{"formula": "4H-SiC", "case": "gold incorporated on the carbon sublattice, polytype: 4H, site: C (hexagonal), charge: +3 e", "xc": "r²SCAN", "Au displacement from the ideal lattice site [Å]": 0.02}